VCr3C4 in Pmmm by HSE06 hybrid DFT => largest spin moment on one atom 2.155 μB
Mn2STe in Pm, +1.5% uniaxial strain along [100], other dimensions held by DFT (PBEsol) => largest spin moment on one atom 3.562 μB, energy relative to the unstrained cell 1.138 meV/atom, uniaxial stress, positive in tension 1.022 GPa
EuGaAl₃ in I4̄m2 by DFT (PBEsol) => largest spin moment on one atom 6.543 μB
WVSeTe₃ in P3m1, at the lattice parameters of WMoSeTe₃ by DFT-LDA => largest spin moment on one atom 0.604 μB
AgMn₆VO₁₂ in R3̄ by PBE+U => largest spin moment on one atom 3.950 μB
Sr2V4O9F2 in C2/m by PBE+U => largest spin moment on one atom 1.020 μB
double perovskite Sr₂GdTaO₆ by PBE+U => largest spin moment on one atom 6.840 μB
Rb₄CrPtF₁₂ in R3̄m by DFT (PBE) => largest spin moment on one atom 1.607 μB